Computed values

[r²SCAN+rVV10] BuSH adsorbed on α-cristobalite SiO2(101) with 2.4 OSiMe3 and 2.4 OH per nm², coverage 0.61 × 10¹⁴ cm⁻², molecular state (remark: not checked against measurements; distant slab atoms move, so it may depend on the cell's size; one of several forms of this termination): adsorption energy, defined as E(adsorbate/surface) − E(surface) − E(free adsorbate) = -0.59 eV